With rev-vdW-DF2, we obtain for Ta(HCl)(NH) adsorbed on the N termination of epsilon-TaN(10-11) (remark: some starts fell apart, so it may be short-lived) a net Bader charge on the adsorbate of 0.46 e, a work function change on adsorption (one adsorbate per 1.12 nm²) of -0.41 eV and a highest harmonic wavenumber of the adsorbate of 3455 cm-1.
Calculations on the vapor-phase reaction of SiH3N(CH3)2 with Zn(C2H5)2 to form SiH2(CH2CH3)(N(CH3)2) and ZnH(C2H5) with ωB97X-D3(BJ) yield an activation entropy at 298 K and 1 bar (from separated reactants, singlet path) of -206.4 J/(mol K) and a zero-point contribution to the activation enthalpy (from separated reactants, singlet path) of 5.1 kJ/mol.
With ωB97X-D3(BJ), we obtain for the MoCl5 + HI → MoCl4I + HCl TS (protolysis, gas phase) (via the spin-doublet route) a magnitude of the imaginary frequency of 566 cm-1, a total Hirshfeld charge on the first reactant's atoms of -0.04 e and a net spin population on the first reactant's atoms of 0.98.
Calculations on an O atom (neighbours Ga at 1.94 Å (which has 3 O), In at 2.21 Å (6 O), In at 2.29 Å (6 O), In at 2.30 Å (6 O); 2.97 Å from the defect) at an O vacancy holding one H (charge +1; as H on metal; the missing O was bonded to 1 In and 2 Ga; nearest metals Ga at 2.1 Å, Ga at 2.4 Å, In at 2.7 Å, Zn at 3.2 Å and Zn at 3.2 Å) in amorphous indium gallium zinc oxide with an atomic ratio of In:Ga:Zn = 2:1:2 with HSE06 ΔSCF on r2SCAN geometries (remark: not checked against measurements; a learned potential made the glass; without the cell's charged background, about 0.2 eV higher per unit of positive charge) yield a core-level O 1s binding-energy shift (relative to its element's mean in the defect-free film) of 0.32 eV.
Calculations on a normal As-As bond close to the interface between Al2O3 and the As-terminated In0.5Ga0.5As(001) surface (1.2 Å into the In0.5Ga0.5As from interface 1, the upper As-terminated (001) face of In0.5Ga0.5As against Al2O3, total charge 0, reaction: among the atoms of As-As + H2O, a step that breaks As-Al and O-H and forms As-H) with hybrid DFT (HSE06) (remark: one path at one site in one model; a more direct path may be much lower; not checked against measurements) yield an energy of the transition state relative to the neutral site alone and H2O in the gas of 0.46 eV.
With transition-state theory on rev-vdW-DF2//r2SCAN+rVV10, we obtain for the reaction RuO4 → RuO3* + O* at a full inhibitor layer of 1-hexyne (bound by BuCCH → C6H9* + ½ H2; 6.1 per nm²), less one molecule per cell, on bare Cu(111) (1.48 nm² cell, gas at 10 Pa) (remark: not checked against measurements; from a constrained structure, not a true saddle; with estimated vibrations) a Arrhenius activation energy of the reaction from the adsorbed state (250 °C) of 0.46 eV, a log10 of the rate constant of the reaction from the adsorbed state in s⁻¹ (250 °C) of 8.7, a log10 of the reverse rate constant in s⁻¹ (250 °C) of 12.5 and a log10 of the forward rate per site in s⁻¹, ignoring the reverse reaction (250 °C) of 4.3.
Calculations on an O atom (bonded to 1 In, 1 Ga and 1 Zn; to 1 In, 1 Ga and 2 Zn without the defect; 2.31 Å from the defect) at interstitial H (charge -1; as a hydroxyl; nearest metals In at 2.5 Å, In at 2.5 Å, In at 2.6 Å, Zn at 2.9 Å and Ga at 3.1 Å) in amorphous InGaZnO4 with DFT (r2SCAN) (remark: not checked against measurements; a learned potential made the glass; metals trap two of the electrons, and in HSE06 such forms are almost never as stable as charge +1; includes a lasting rearrangement of the glass; without the cell's charged background, about 0.2 eV higher per unit of positive charge; with the core hole its sign may differ) yield an initial-state O 1s binding-energy shift (relative to its element's mean in the defect-free film) of -0.11 eV and an initial-state O 1s binding-energy shift (relative to the same atom without the defect) of -0.29 eV.
With rev-vdW-DF2//r2SCAN+rVV10, we obtain for the reaction Cl* + H* → HCl(g) (recombinative desorption) at the two atoms of one dimer (Si-Cl and Si-H) on otherwise clean Si(001)-2×1 in which one As atom sits in the nearest like top site that has no bond to the site (lateral cell area of 2.36 nm²) (remark: r2SCAN+rVV10 missed its lab check on barriers; the saddle may be that of another motion) an activation barrier of 2.54 eV, a reverse barrier (from the adsorbed products) of 0.07 eV and an overall barrier (largest rise from any state to a later one, desorption included) of 2.69 eV.
With scalar-relativistic r2SCAN, we obtain for an isolated pair of neutral He and O atoms (lowest electronic state found, spin-unrestricted) a net number of unpaired spins (0.25 Å apart) of 0.00, a net number of unpaired spins (0.3 Å apart) of 0.00, a net number of unpaired spins (0.35 Å apart) of 0.00, a net number of unpaired spins (0.4 Å apart) of 0.00, a net number of unpaired spins (0.45 Å apart) of 0.00 and a net number of unpaired spins (0.5 Å apart) of 0.00.
Calculations on the gas-phase reaction MoBr3 → MoBr2 + Br with a collision-limit estimate on ωB97M-V//PBE0-D3(BJ) with Lindemann falloff (remark: not checked against measurements) yield a log10 of an upper bound on the rate constant in s⁻¹ (300 °C, in 100 Pa of N2) of -14.6.
Calculations on a single Cu adatom on diamond(111), with one H on each top C atom with r2SCAN+rVV10 (remark: this method missed its lab check on metal adatoms; a lower site between the capping atoms may have been missed) yield an adsorption energy from the free atom (negative if bound) of -0.482 eV.
Calculations on the formation of [WO3(C2H4NO2)(OH)]²⁻ from [WO4]²⁻ and C2H5NO2 in aqueous solution (ligand, in any protonation state: glycinate) with ωB97M-V/SMD//B3LYP-D4 with 12 explicit outer waters plus a DLPNO-CCSD(T) correction found without them (remark: not checked against measurements, and ωB97M-V/SMD's mean absolute error on binding constants is 1.8 log units) yield a log10 of the equilibrium constant at 25 °C of -0.6.
With scalar-relativistic CCSD(T), we obtain for an isolated system of one neutral potassium atom and one neutral zinc atom (lowest-energy electronic solution found, head-on encounter, energy as E_CM) (remark: not checked against measurements) a distance of closest approach (at 1000 eV) of 0.514 Å and a distance of closest approach (at 3000 eV) of 0.3427 Å.
With hybrid DFT (HSE06), we obtain for the complex formed by a Li interstitial and a Si vacancy in diamond cubic Si [#227] (charge +1, spin 1, about Cs symmetry, nucleus: Si with 3 Si at 2.32 to 2.36 Å and 1 Li at 2.54 Å, 4.26 Å from the atom with the most spin) (remark: the isotropic part lacks core polarization) a principal ²⁹Si hyperfine value (smallest in size) of -28.6 MHz, a principal ²⁹Si hyperfine value (middle in size) of -29.3 MHz and a principal ²⁹Si hyperfine value (largest in size) of -97.2 MHz.
Calculations on the TS for inward diffusion of O at Si-terminated NbSi2(10-12) (the most weakly bound atom of an adsorbed layer of 4.9 O atoms/nm² (5 per cell), with the others left on the surface, between its most stable site up to 2.15 Å deep and that 2.15 to 4.3 Å deep) with rev-vdW-DF2 yield a height of O above the clean surface's top atoms of -2.92 Å, a distance from O to the nearest Si of 1.66 Å, a distance from O to the nearest Nb of 1.99 Å, a distance from O to the nearest other O of the layer of 3.31 Å and a Bader charge of O of -1.54 e.
Calculations on Re on Si's site in zinc-blende SiGe [F-43m] (an ordered alloy, net spin 2 μB at charge +1 and 1 μB at charge 0) with HISS yield a mass-weighted displacement ΔQ between the charge states (+1/0) of 0.84 amu^½ Å and a largest displacement of an atom between the charge states (+1/0) of 0.04 Å.